PBEsol predicts that Cu8Co (I4/mmm) (on the lattice of Cu8Al) has a DOS within ~0.2 eV of E<sub>F</sub> of 0.729 states/eV per atom, a spin polarization P close to the Fermi level of -57.56 % and a largest atomic spin magnetic moment of 1.201 Bohr magnetons. PBEsol gives SrCa<sub>2</sub>Ga<sub>4</sub> (#71) (+1.2% biaxial strain in the (001) plane) a softest optical mode frequency at q = 0 (negative if unstable) of 64.20 cm-1. PBEsol gives CoCrF<sub>6</sub> (#148) (remark: not the ground state; doubtful) a cell parameter a of 5.022 Å. PBEsol gives Nb<sub>2</sub>Ru (#164) (at 8 GPa) a softest optical mode frequency at q = 0 (negative if unstable) of 174.3 cm-1. In the lab, unstrained ZrSi2 (phase not stated) shows a band gap of 0 eV (metallic, no gap). r2SCAN predicts that zirconium disilicide (#181) (on the lattice of TaSi2) has a computed E<sub>g</sub> of 0.00 eV. r2SCAN gives InAl<sub>4</sub>BAs<sub>6</sub> (#156) a softest optical mode frequency at q = 0 (negative if unstable) of 38.10 cm-1. PBEsol predicts that ZrAgAl (#187) has a bulk modulus B<sub>0</sub> of 118 GPa. PBEsol gives Ru<sub>2</sub>GeSb (#26) a formation energy from the elements of -0.15 eV per atom. PBEsol gives Pb<sub>3</sub>S<sub>2</sub>Se (#139) (at 2 GPa) a softest optical mode frequency at q = 0 (negative if unstable) of 31.80 cm-1. MACE-MPA-0 (machine-learned potential) predicts that YRu<sub>2</sub>P<sub>2</sub> (#139) (on the lattice of ScRu2P2) (remark: without LO-TO splitting) has a highest-frequency Γ mode without LO–TO splitting of 435 cm-1. r2SCAN gives Ti<sub>5</sub>Cr (#2) a formation energy from the elements of 0.11 eV per atom. MACE-MPA-0 (machine-learned potential) predicts that TiMo<sub>2</sub> (#227) has a cell volume per atom of 16.7 Å^3/atom. PBEsol gives MgZn<sub>3</sub>Se<sub>4</sub> (#215) (remark: without LO-TO splitting) a highest-frequency Γ mode without LO–TO splitting of 299 cm-1. r2SCAN gives CaHfN<sub>2</sub> (#141) a cell volume per atom of 12.9 Å^3/atom. MACE-MPA-0 (machine-learned potential) predicts that AgLaYAl (F-43m) has a softest optical mode frequency at q = 0 (negative if unstable) of 54.82 cm-1. PBEsol predicts that CdI<sub>3</sub> (#5) has a cell volume per atom of 43.1 Å^3/atom.